r2SCAN meta-GGA predicts that the tungsten interstitial in rhombohedral TiBaO3 (remark: the spin is unsure; a lower state may be missing; the guest may have taken a host atom's site; this charge state isn't settled) has a W site-projected magnetic moment inside the PAW augmentation sphere, defect charge +5 of 0.01 μB, a W site-projected magnetic moment inside the PAW augmentation sphere, defect charge +3 of -0.04 μB and a W site-projected magnetic moment inside the PAW augmentation sphere, defect charge +2 of 0.27 μB.